First-principles data

r2SCAN meta-GGA gives the (110) surface of Y2PtAg [P4/mmm] (5.0 Å thin film) a surface energy of 1.02 J/m2.
SevenNet-l3i5 (machine-learned potential) gives the (101) surface of CrCuAl [P4/nmm] (8.3 Å thin film) a surface energy of 2.06 J/m2.
r2SCAN meta-GGA gives the (010) surface of ScWN3 [P2_1/m] (5.2 Å thin film) a surface energy of 1.65 J/m2.
MACE-MPA-0 (machine-learned potential) gives the (11-20) surface of PtCu4Ga [P-3m1] (4.1 Å thin film) a surface energy of 1.06 J/m2.
PET-OMat-S (machine-learned potential) predicts that the (11-20) surface of CoCuSn2 [P-6m2] (8.0 Å thin film) has a surface energy of 1.03 J/m2.
HSE06 hybrid DFT gives the (010) surface of Sr6SeTe5 [C2/m] (20.8 Å thin film) a surface energy of 0.59 J/m2.
r²SCAN+rVV10 predicts that the (11-20) surface of CaAl2Si2-type BaMg2As2 (6.7 Å thin film) has a surface energy of 0.89 J/m2.
PET-OMat-S (machine-learned potential) predicts that the (101) surface of Ti5GeSb2 [I4/mcm] (4.6 Å thin film) has a surface energy of 1.19 J/m2.
r2SCAN meta-GGA predicts that the (11-20) surface of RbTlZn2Sb2 [P-3m1] (4.5 Å film) has a surface energy of 0.40 J/m2.
r2SCAN meta-GGA gives the (100) surface of TiAgIn [C2/m] (14.3 Å thin film) a surface energy of 1.23 J/m2.
HSE06 hybrid DFT predicts that the (11-20) surface of ordered LiBa0.5Sr0.5Sb [P-3m1] (7.2 Å thin film) has a surface energy of 0.66 J/m2.
r²SCAN+rVV10 predicts that the (010) surface of SrMgSn [Pnma] (7.3 Å thin film) (remark: doubtful: it includes the strain energy of another functional's geometry) has a surface energy of 0.94 J/m2.
DFT-LDA predicts that the (001) surface of TiTa [P4/nmm] (19.3 Å thin film) (remark: doubtful: it includes the strain energy of another functional's geometry) has a surface energy of 1.79 J/m2.
HSE06 hybrid DFT gives the (100) surface of ZrTaW2C4 [P2_1/m] (11.9 Å thin film) (remark: doubtful: it includes the strain energy of another functional's geometry) a surface energy of 3.39 J/m2.
EAM (force field) predicts that the (110) surface of TiAu2Al [Fm-3m] (6.8 Å film) has a surface energy of 1.00 J/m2.
r2SCAN meta-GGA predicts that the (11-20) surface of TiV3C2P2 [P3m1] (7.6 Å thin film) has a surface energy of 2.60 J/m2.